Simulation summary

| compound | case | method | gain in potential energy (at 22.79 fs) [eV] | gain in potential energy (at 44.79 fs) [eV] | gain in potential energy (at 73.39 fs) [eV] | gain in potential energy (at 112.99 fs) [eV] | gain in potential energy (at 200.99 fs) [eV] |
|---|---|---|---|---|---|---|---|
| initially clean asymmetric-dimer Si(100)-p(2×2) with HCl added to a coverage of 6.8 × 10¹⁴ cm⁻² | recoil ejection of SiCl3 from the surface, T = 0 K, supercell area 1.18 nm², one trajectory following a 4.343 eV outward normal recoil of the whole SiCl₃ species, with its Si atom 1.03 Å deeper than the topmost atom and 1 Si–Si bond to the surface | r2SCAN molecular dynamics | 0.55 | 1.28 | 2.28 | 3.30 | 3.13 |